{"formula": "freestanding (100)-oriented ZrO2 thin film 6 cation layers thick, cut from the ferroelectric orthorhombic Pca2_1 phase", "case": "polar axis c, unpassivated 1×2 cell, 1 Hf replacing Zr in a 51 Å² cell, dopants in the surface layer of cations", "xc": "PBEsol on r2SCAN+rVV10 geometries", "remark": "not checked against measurements; the doped film is only metastable", "solution energy (taking up monoclinic HfO2 and giving off monoclinic ZrO2) [eV per Hf]": 0.098, "change on doping in the vacuum-level step (face near the dopants minus far face) [eV]": 0.04}